DFT results

## ordered Ta2.5Nb0.5Mn2 (P4/mmm)
DFT-r2SCAN results
g(EF): 0.39 per eV per atom

## ordered Rb0.5Li1.5NpS3 (C2/m)
r2SCAN+rVV10 shifted to the HSE06 gap results
principal index of refraction at λ = 589 nm with vibration direction 16° from c: 2.25
n(589 nm) at 23° from the a axis: 2.51
refractive index for 589 nm light polarised parallel to the b-axis: 2.75

## C6H4Au2Cl6N2S2 (C2/c)
r2SCAN+rVV10 results
effective mass of holes in a direction inclined at 15° to [101]: 3.3 m0
effective mass of holes in a direction inclined at 23° to [10−1]: 10 m0
hole effective mass along the b axis: 39 m0

## ordered ScAs0.8P0.2 (I4/m)
DFT-r2SCAN results
electric field gradient Vzz at As: 0.47 ×10²¹ V/m²
As quadrupolar asymmetry parameter ηQ: 0.13
As quadrupolar coupling constant CQ (absolute value): 3.50 MHz
highest ν_NQR(As): 1.75 MHz
electric field gradient Vzz at P: 0.50 ×10²¹ V/m²
P quadrupolar asymmetry parameter ηQ: 0.00

## Mg6AuGa5 (Cmmm)
DFT-r2SCAN results
R(450 nm): 57 %
R(550 nm): 88 %
R(633 nm): 93 %
R(650 nm): 94 %

## Sr2SiSe4 (Pnma)
r2SCAN+rVV10 results
3p orbital population per Si atom (occupied states): 2.3
4p orbital population per Se atom (occupied states): 5.0
selenium 4p band centre (filled states only, valence band top at zero): -1.49 eV

## C3H6KNO5 (P21/c)
r2SCAN+rVV10 results
average volume of potassium atoms by Bader partitioning: 19.5 Å³
average volume of carbon atoms by Bader partitioning: 6.0 Å³
average volume of oxygen atoms by Bader partitioning: 16.9 Å³
average volume of nitrogen atoms by Bader partitioning: 12.2 Å³
average volume of hydrogen atoms by Bader partitioning: 3.4 Å³

## CaHfPd6 (P4/mmm)
DFT-r2SCAN results
unscreened plasma energy of the conduction electrons: 3.96 eV
minimum Drude plasma frequency over polarization directions: 3.82 eV
lowest plasmon energy: 9.41 eV
solar absorptance at zero transmittance: 48 %
visible transmittance T_vis at a film thickness of 10 nm: 13 %
energy width ΔE of the hyperbolic window: 0.00 eV

## As2P (Cm)
r2SCAN+rVV10 results
hole DOS effective mass: 0.51 m0
hole effective density of states (Nv) at 300 K: 9e+18 per cm³
energy separation ΔE to the next valence band: 0.70 eV

## ScMgB (P-3m1)
DFT-r2SCAN results
mean atoms-in-molecules (AIM) charge on Sc: 1.31 e
mean atoms-in-molecules (AIM) charge on Mg: -0.29 e
mean atoms-in-molecules (AIM) charge on B: -1.01 e

## Li3Cr2PuSe6 (C2/m)
DFT-r2SCAN results
unsigned on-site spin magnetic moment (Cr, w/ SOC): 3.04 μ_B
unsigned on-site spin magnetic moment (Pu, w/ SOC): 4.57 μ_B
total spin magnetization with SOC: 10.86 μB per formula unit

## La3Pd5 (P-62m)
DFT-r2SCAN results
bulk modulus B0: 90 GPa

## Y3MgAgAu2Cd2 (Amm2)
DFT-r2SCAN results
reflectance dip wavelength: 720 nm
dip reflectance: 56 %

## CsMgTiBr6 (C2)
r2SCAN+U+rVV10 results
a-axis hole effective mass: 2.9 m0
c-axis hole effective mass: 40 m0

## Li2ScPuSe4 (P2/m)
DFT-r2SCAN results
saturation magnetisation μ_0M_s: 0.32 T

## Hf3Fe2Zn3 (P-62m)
DFT-r2SCAN results
lightness in the CIE L*a*b* color space: 79
colour parameter a*: 3
color parameter b*: 1
colour coordinate C* (CIELAB): 3

## PdAu4Sn (C2/m)
DFT-r2SCAN results
imaginary part of the dielectric constant due to interband transitions at 3 eV: 10
imaginary part of the dielectric constant due to interband transitions at 5 eV: 6.2

## CsKCuSb (Cmcm)
DFT-HSE06 results
calculated energy gap: 1.20 eV

## Ca2Ni3Ge5 (Ibam)
DFT-r2SCAN results
R(450 nm): 44 %
R(550 nm): 48 %
R(633 nm): 53 %
R(650 nm): 54 %

## C12H13NO5 (P-1)
r2SCAN+rVV10 results
electron mass 13° off the a-axis: 2.1 m0
electron effective mass at 16° from [01−1]: 9.0 m0

## Ho2Al (Pnma)
DFT-r2SCAN results
energy width ΔE of the hyperbolic window: 0.00 eV
average interband dielectric loss factor ε″ over the 800–2500 nm band: 36

## Ta2AuZn (Cmm2)
DFT-r2SCAN results
imaginary part of the dielectric constant due to interband transitions at 0.5 eV: 58
imaginary part of the dielectric constant due to interband transitions at 0.75 eV: 49
imaginary part of the dielectric constant due to interband transitions at 1 eV: 42
imaginary part of the dielectric constant due to interband transitions at 1.25 eV: 40
imaginary part of the dielectric constant due to interband transitions at 1.5 eV: 29
imaginary part of the dielectric constant due to interband transitions at 2 eV: 20

## MnAlPa2O8 (C2/m)
DFT-r2SCAN results
mean atomic volume: 12.7 Å3/atom

## CsKHfS3 (C2/c)
r2SCAN+rVV10 results
mean atomic volume: 30.6 Å3/atom